Computed values

| Crystal | Space group | Functional | Formation energy [eV per atom] | experiment |
|---|---|---|---|---|
| ZnSO4 | Cmcm | r2SCAN+rVV10 | -1.6 | ZnSO4 (orthorhombic, Pnma): formation enthalpy -978.2 kJ/mol, or -1.69 eV/atom (298 K) |
| NbOCl3 | P-421m | r2SCAN+rVV10 | -2.0 | NbOCl3 (P42/mnm): formation enthalpy -879.5 kJ/mol (298 K) |
| CuLa<sub>4</sub>Te<sub>8</sub> | Pm | r2SCAN+rVV10 | -1.5 | - |
| Li2NbO3 | C2/m | r2SCAN | -2.5 | - |
| Na2MgSiS4 | I-42m | r2SCAN | -1.3 | - |
| Yb2OF2 | P-3m1 | r2SCAN | -3.6 | - |
| Ru<sub>2</sub>LaSiP | I4mm | optB86b-vdW | -1.0 | - |
| BiZnCa<sub>2</sub>As | Cmc2<sub>1</sub> | r2SCAN | -1.0 | - |